First-principles data

Formula; Space group; Method; Magnetic moment [μB/atom]
NaPtZn2; Fm-3m; DFT-r2SCAN; 0.00
SrZn2Sb2 (strontium zinc antimonide); Pnma; DFT-r2SCAN; 0.00
potassium scandium tetrafluoride (KScF4); P2/c; DFT-r2SCAN; 0.00
Sr2AsI; R-3m; HSEsol; 0.00
mercuric telluride (HgTe); Pnma; r²SCAN+rVV10; 0.00
barium dihydride (BaH2); P4/nmm; r²SCAN+rVV10; 0.00
Ba2LaTaO6 (barium lanthanum tantalum oxide); Fm-3m; DFT-PBEsol; 0.00
CsKTeI4; Pmmm; DFT-r2SCAN; 0.00
intermetallic TiZn2; R3m; r²SCAN+D4; 0.00
TlSiTe2; I-42m; DFT-r2SCAN; 0.00
K2MoBr6 (potassium molybdenum bromide); I4/m; r²SCAN+U; 0.00
KNb4O5F; P4/mmm; DFT-PBE; 0.00
Mn2Ni4Zn; P2/m; DFT-r2SCAN; 1.10
Bi2AcO4Cl; P4/mmm; r²SCAN+rVV10; 0.00
PdRhTe2I2; C2/m; r²SCAN+rVV10; 0.00
ZrCoRuAl; I-4m2; DFT-r2SCAN; 0.00
Zr3O4S2; P-3m1; DFT-r2SCAN; 0.00
CaScMoO4 (calcium scandium molybdenum oxide); Pnma; r²SCAN+U; 0.00
intermetallic CaGa4; C2/m; DFT-r2SCAN; 0.00
Rb2PaTaSe6 (rubidium protactinium tantalum selenide); P6_3mc; r²SCAN+rVV10; 0.00
Eu3HSCl5; Cm; r²SCAN+rVV10; 2.10
Cs2TlGaF6; R3; DFT-r2SCAN; 0.00
Na4FeO5 (sodium iron oxide); P4/n; r²SCAN+U; 0.00
KTl2ScF6 (potassium thallium scandium fluoride); Fm-3m; DFT-HSE06; 0.00